Simulation summary

crystal	system	functional	remark	Ta–N distance (attacked atom to leaving atom) [Å]	Ta–Cl distance (attacked atom to the molecule's Cl) [Å]	distance between the attacking molecule's chlorine and the transferring hydrogen [Å]	N···H distance (leaving atom to transferred atom) [Å]
amorphous Ta3N5	reaction Ta-N + HCl → Ta-Cl + H-N of one molecule with one Ta-N bond, at one 1.89 Å bond picked for a low transition state, with the attacked Ta bonded to 5 N, and the leaving N to 3 Ta at angles of 93° and 172° to the bond, in the product	r2SCAN+rVV10	a learned potential made the glass; other bonds change too; the molecule splits at another bond first; the attacked bond doesn't fully break	2.02	2.45	3.28	1.04